Computed values

Task: estimate the PBEsol result for Ta4Cr3 in P6/mmm, no. 191 ([0001] axis strained by +3.6%, remaining dimensions unchanged) (remark: without LO-TO splitting).
Answer: highest zone-center phonon 295 cm⁻¹

Task: estimate the HSE06 result for GaAl3NAs3 in R3m, no. 160 (remark: doubtful: it includes the strain energy of another functional's geometry).
Answer: formation energy -0.39 eV per atom

Task: estimate the PBEsol result for Al3BP4 in Pmm2, no. 25 (remark: doubtful).
Answer: mean electronic relative permittivity 9.354 and long-wavelength refractive index (mean over directions) 3.058

Task: estimate the HSE06 result for SrPdIrGe2 in I-4m2, no. 119.
Answer: calculated band gap 0.00 eV

Task: estimate the LDA result for MgHf2Sn in P4/mmm, no. 123.
Answer: density of states within about 0.2 eV of the Fermi level 0.778 states/eV per atom and mean Fermi velocity 4.306 10⁵ m/s

Q: What does GW (G0W0 from PBE) give for In5Ga2P5As2 in R3m, no. 160 (at p = 1 GPa)?
A: The calculated band gap is 0.91 eV.

Task: estimate the PET-MAD-S 1.6 (machine-learned potential) result for Ta3HfC4 in Pmmm, no. 47.
Answer: volume 11.4 Å³ per atom

Task: estimate the optB88-vdW result for Li2PbGeTeS2Se in Cm, no. 8.
Answer: electron effective mass 0.37 electron masses